At the HSE06 ΔSCF on r2SCAN geometries level, an In atom (neighbours O at 2.11, 2.13, 2.13, 2.18, 2.31 and 2.35 Å; nearest metal Ga at 3.09 Å) in amorphous In-Ga oxide (In:Ga = 1:1) (defect-free, quenched sample 6) (remark: not checked against measurements; a learned potential made the glass) shows an In 3d binding energy relative to the average for indium in the defect-free film of -0.34 eV.